First-principles data

Crystal, Space group, Case, Method, Remark, Mean outward NN displacement Δr around the defect [angstrom], Maximum host-atom displacement [angstrom]
triclinic ordered Ge₀.₂₅Si₀.₇₅, P1, "neutral V(Ge) (site 2 of 3), 24-atom cell", DFT (PBEsol), "doubtful: the cell, or its vacuum, may be too small for this result", 0.153, 0.791
hexagonal ordered W₀.₄Mo₀.₆C, P6̄m2, "neutral V(C) (site 1 of 3), 40-atom cell", DFT (PBE), -, 0.015, 0.028
monoclinic ordered Mg₀.₅Zn₀.₅O, C2/m, "neutral V(O) (next to 3 Mg and 3 Zn), 32-atom cell", DFT (PBE), -, -0.055, 0.335
monoclinic OSb₂Te₂, C2/m, "neutral Sb(Te) (site 2 of 2), 30-atom cell", PBE+D3(BJ), -, -0.106, 0.153